## beta-Ga2O3, Mo dopant on a Ga site, 6-coordinate Ga site, mean Ga–O bond length 2.00 Å, spin-only moments 2 μB (charge +1) and 3 μB (charge 0)
HISS results
remark: such barriers missed their lab check, and real ones can be far lower
ΔEb for electron capture, q = +1 (classical, from potential energy curves along the configuration coordinate): 0.12 eV
electron capture barrier from Marcus theory (initial charge state +1): 0.12 eV